DFT results

Al(N(CH3)2)(EtCp) adsorbed on Al/Ru-terminated RuAl(110) was studied in rev-vdW-DF2 (remark: an adsorbate's ring lies on the surface, and has nearly left its metal; some starts fell apart, so it may be short-lived), where its internal Al-N bond length of the adsorbate equals 1.90 Å and its internal C-N bond length of the adsorbate equals 1.47 Å.